DFT results

formula & space group & system & functional & density of states within about 0.4 eV of the Fermi level [states/eV per atom] \\
\hline
cubic iron silicide (FeSi) & No. 221 & Cu-on-Si substitution (CuSi), 1 in 16 & DFT-HSE06 & 0.144 \\
α-Sn & Fd-3m & Nb substituting for Sn, 3.12% Nb & DFT-r2SCAN & 0.227 \\
tetragonal yttrium ruthenium iridium silicide (YRuIrSi$_2$) & No. 119 & neutral Y vacancy (VY), 25-atom cell & DFT-PBEsol & 0.417 \\
hexagonal intermetallic SrCo$_2$Al$_9$ & No. 191 & - & r2SCAN+rVV10 & 0.174 \\
Hf3Zn3N & Fd-3m & Zr substituting for Hf, 1 in 12 & DFT-r2SCAN & 0.555 \\
monoclinic zirconium molybdenum nitride (Zr$_2$MoN$_3$) & No. 12 & neutral Mo vacancy (VMo), 36-atom cell & DFT-HSE06 & 0.239 \\
Hf3Zr4TiN8 & Cm & neutral Zr vacancy (site 3 of 4), 48-atom cell & DFT-HSE06 & 0.259 \\
L12 Ir$_3$Ti & No. 221 & - & vdW-DF2 & 0.751 \\
HfNb3V2N6 & P3m1 & neutral N vacancy (site 1 of 6), 48-atom cell & DFT-r2SCAN & 0.365 \\
AlTi$_2$C MAX phase & No. 194 & - & DFT-PBEsol & 0.394 \\
orthorhombic yttrium platinum germanide (YPt$_2$Ge) & No. 62 & Al-on-Ge substitution (AlGe), 1 in 8 & r2SCAN+SOC & 0.333 \\
fluorite-type In$_2$Pt & - & Ru-on-In substitution (RuIn), 1 in 16 & DFT-PBEsol & 0.418 \\